Ag_Mo in molybdenum diphosphide (space group Cmc2_1) (1 in 12) was studied in HSE06 (remark: doubtful: it includes the strain energy of another functional's geometry), where its substitution energy equals 4.55 eV. Within HSE06, neutral V_Ba (site 3 of 3) in Ba4SeTe3 (space group Pmmm) (32-atom cell) is found to have a theoretical widest gap near the Fermi level of 2.117 eV and a largest spin moment on one atom of 0.274 μB. Neutral V_Si (6-fold site) in Sc3Si5 (space group P1) (32-atom cell) was studied in HSE06, where its density of states within about 0.4 eV of the Fermi level equals 0.292 states/eV per atom. Within PET-OMat-S (machine-learned potential), InCu8 (space group I4/mmm) is found to have an elastic constant C44 of 61.08 GPa, a Poisson's ratio (Hill average) of 0.358, a longitudinal speed of sound in a polycrystal of 4.482 km/s, a transverse speed of sound in a polycrystal of 2.108 km/s and an elastic Debye temperature of 301.2 K. Within r²SCAN, the (10-11) surface plane of Au3Ba4 (space group R-3m) (9.4 Å film) is found to have a mean distance to the nearest neighbour of 3.254 Å, a distance between the film's outermost nuclei of 8.438 Å and a shortest distance between two atoms of 3.155 Å. ScRuPtSn (space group I-4m2) was studied in r2SCAN+SOC, where its volume equals 16.7 Å³ per atom. Pb_Ti (10-fold site) in Cu4Ti3 (space group I4/mmm) (1 in 15) was studied in GGA-PBEsol, where its density of states within about 0.4 eV of the Fermi level equals 0.498 states/eV per atom, its net spin moment of the cell equals 0.000 μB and its largest spin moment on one atom equals 0.000 μB. Within rMS-RPBEl, a thin (10-10)-oriented layer of Ga5Ba (about 8 Å thick, with Al for the outermost Ga) (remark: doubtful) is found to have a density of states within about 0.2 eV of the Fermi level of 0.264 states/eV per atom.